DFT results

Q: What does RPBE on r2SCAN geometries give for an added V atom in a-Ti37Al27C36 (relaxed from the largest voids, mean over sites) (remark: the same calculation in r2SCAN missed its lab check; a learned potential made the glass; the glass settled further at some sites; single hops understate the barrier to diffusion)?
A: The lowest single-hop migration barrier is 0.90 eV and the solution energy at the saddle point of the lowest-barrier hop, relative to bulk V is 1.23 eV.

Q: What does PBEsol on r2SCAN geometries give for an Ti atom inserted into amorphous W4N (relaxed from the largest voids, mean over sites) (remark: the same calculation in r2SCAN missed its lab check; a learned potential made the glass; other atoms move most in some hops; some hops don't start from their lowest state; some hops end in hardly any well; the glass settled further at some sites; single hops understate the barrier to diffusion)?
A: The lowest single-hop migration barrier is 1.91 eV and the solution energy at the saddle point of the lowest-barrier hop, relative to bulk Ti is 1.51 eV.

Task: estimate the DFT (r2SCAN) result for an extra Hf atom in amorphous Ta4N5 (relaxed from the largest voids, mean over sites) (remark: this method missed its lab check; a learned potential made the glass; the glass settled further at some sites; some hops don't start from their lowest state; some hops end in hardly any well; single hops understate the barrier to diffusion).
Answer: lowest single-hop migration barrier 1.87 eV and solution energy at the saddle point of the lowest-barrier hop, relative to bulk Hf 0.56 eV

Q: What does RPBE on r2SCAN geometries give for an Au atom inserted into amorphous Ta2N (relaxed from the largest voids, mean over sites) (remark: the same calculation in r2SCAN missed its lab check; a learned potential made the glass; other atoms move most in some hops; the glass settled further at some sites; some hops don't start from their lowest state; single hops understate the barrier to diffusion)?
A: The lowest single-hop migration barrier is 1.58 eV and the solution energy at the saddle point of the lowest-barrier hop, relative to bulk Au is 1.85 eV.

Task: estimate the PBEsol on r2SCAN geometries result for an Na atom inserted into amorphous Ti42Si8N50 (relaxed from the largest voids, mean over sites) (remark: the same calculation in r2SCAN missed its lab check; a learned potential made the glass; other atoms move most in some hops; single hops understate the barrier to diffusion).
Answer: lowest single-hop migration barrier 1.71 eV and solution energy at the saddle point of the lowest-barrier hop, relative to bulk Na 1.30 eV

Q: What does RPBE on r2SCAN geometries give for an W atom inserted into amorphous W2N (relaxed from the largest voids, mean over sites) (remark: the same calculation in r2SCAN missed its lab check; a learned potential made the glass; the glass settled further at some sites; single hops understate the barrier to diffusion)?
A: The lowest single-hop migration barrier is 1.57 eV and the solution energy at the saddle point of the lowest-barrier hop, relative to bulk W is 2.17 eV.

Task: estimate the RPBE on r2SCAN geometries result for an Ti atom inserted into amorphous TiSi (relaxed from the largest voids, mean over sites) (remark: the same calculation in r2SCAN missed its lab check; a learned potential made the glass; single hops understate the barrier to diffusion).
Answer: lowest single-hop migration barrier 1.25 eV and solution energy at the saddle point of the lowest-barrier hop, relative to bulk Ti 1.09 eV

Task: estimate the DFT (r2SCAN) result for an extra Pb atom in amorphous Pd78Cu6Si16 (relaxed from the largest voids, mean over sites) (remark: this method missed its lab check; a learned potential made the glass; single hops understate the barrier to diffusion).
Answer: lowest single-hop migration barrier 1.20 eV

Q: What does RPBE on r2SCAN geometries give for an extra Ru atom in amorphous Ti47N33O20 (relaxed from the largest voids, mean over sites) (remark: the same calculation in r2SCAN missed its lab check; a learned potential made the glass; single hops understate the barrier to diffusion)?
A: The lowest single-hop migration barrier is 1.25 eV and the solution energy at the saddle point of the lowest-barrier hop, relative to bulk Ru is 3.06 eV.

Task: estimate the DFT (r2SCAN) result for an Au atom inserted into amorphous Ta50Si20N30 (relaxed from the largest voids, mean over sites) (remark: this method missed its lab check; a learned potential made the glass; the glass settled further at some sites; other atoms move most in some hops; single hops understate the barrier to diffusion).
Answer: lowest single-hop migration barrier 1.97 eV and solution energy at the saddle point of the lowest-barrier hop, relative to bulk Au 2.55 eV

Q: What does PBEsol on r2SCAN geometries give for an K atom inserted into amorphous W2N (relaxed from the largest voids, mean over sites) (remark: the same calculation in r2SCAN missed its lab check; a learned potential made the glass; single hops understate the barrier to diffusion)?
A: The lowest single-hop migration barrier is 3.65 eV and the solution energy at the saddle point of the lowest-barrier hop, relative to bulk K is 5.19 eV.

Task: estimate the RPBE on r2SCAN geometries result for an extra B atom in amorphous WN (relaxed from the largest voids, mean over sites) (remark: the same calculation in r2SCAN missed its lab check; a learned potential made the glass; the glass settled further at some sites; single hops understate the barrier to diffusion).
Answer: lowest single-hop migration barrier 1.29 eV and solution energy at the saddle point of the lowest-barrier hop, relative to bulk B 1.56 eV

Task: estimate the PBEsol on r2SCAN geometries result for an extra P atom in amorphous Ti37Al27C36 (relaxed from the largest voids, mean over sites) (remark: the same calculation in r2SCAN missed its lab check; a learned potential made the glass; single hops understate the barrier to diffusion).
Answer: lowest single-hop migration barrier 1.09 eV and solution energy at the saddle point of the lowest-barrier hop, relative to bulk P 0.32 eV

Q: What does RPBE on r2SCAN geometries give for an Bi atom inserted into amorphous Pd78Cu6Si16 (relaxed from the largest voids, mean over sites) (remark: the same calculation in r2SCAN missed its lab check; a learned potential made the glass; single hops understate the barrier to diffusion)?
A: The lowest single-hop migration barrier is 0.86 eV.

Task: estimate the DFT (r2SCAN) result for an Au atom inserted into amorphous Pd78Cu6Si16 (relaxed from the largest voids, mean over sites) (remark: this method missed its lab check; a learned potential made the glass; other atoms move most in some hops; some hops end in hardly any well; single hops understate the barrier to diffusion).
Answer: lowest single-hop migration barrier 0.74 eV

Q: What does RPBE on r2SCAN geometries give for an Na atom inserted into amorphous Ta50C25N25 (relaxed from the largest voids, mean over sites) (remark: the same calculation in r2SCAN missed its lab check; a learned potential made the glass; some hops end in hardly any well; the glass settled further at some sites; other atoms move most in some hops; single hops understate the barrier to diffusion)?
A: The lowest single-hop migration barrier is 1.59 eV and the solution energy at the saddle point of the lowest-barrier hop, relative to bulk Na is 3.14 eV.